Calculated properties

Si2N2O (Cmc21) by DFT (PBE) -> calculated direct band gap 4.930 eV
TaLi7O6 (R3, #146), in the unit cell of Li7BiO6 by DFT (PBEsol) -> hole effective mass mh* harmonically averaged over directions 1.203 mₑ
tetragonal lead titanate, biaxially strained by +1.5% in the (001) plane by DFT (PBEsol) (remark: without LO-TO splitting) -> highest Γ-point phonon frequency 616 cm^-1 [observed: unstrained PbTiO3 (tetragonal, P4mm): highest zone-centre phonon = 794 cm⁻¹ (single crystal, A1(LO3) mode, Raman)]
ZnHgSe2 (P63mc, #186), P3m1-type order, 50% pairs of dissimilar atoms by DFT (r2SCAN) -> calculated Eg 0.21 eV
FeNbS4 (P-6m2) by PBE+D3(BJ) -> calculated Eg 0.00 eV
W2ZnCdO8 (P2, #3), uniaxially strained by +1.5% along [010] by DFT-LDA -> hole effective mass mh* harmonically averaged over directions 1.019 mₑ, E_strained − E_unstrained 0.867 meV/atom, uniaxial stress σ (positive in tension) 1.740 GPa
Ga2AsBr (R3m, #160), biaxially strained by -0.5% in the (0001) plane by rev-vdW-DF2 -> mean atomic volume 28.1 Å³ per atom
ZrSiC2 (P63mc), +0.75% biaxial strain in the (0001) plane by GLLB-SC -> hole effective mass mh* harmonically averaged over directions 0.905 mₑ
NbTi5 (Pmmm, #47), biaxially strained by +1.2% in the (010) plane by LDA (VWN) -> calculated Eg 0.00 eV
AgCsF3 perovskite (I4/mcm, #140), +2.25% strain along the [110] axis, no transverse cell relaxation by DFT (PBE) -> N(E) within ~0.2 eV of EF 0.217 states/eV per atom, E_strained − E_unstrained 0.245 meV/atom, uniaxial stress σ (positive in tension) 0.507 GPa
SnVSr3O7 (I4mm, #107) by PBE+U -> lattice parameter a 4.054 Å, c 20.39 Å
Mo2W2S3Te5 (Pm, #6) by rev-vdW-DF2 -> E_form -0.42 eV/atom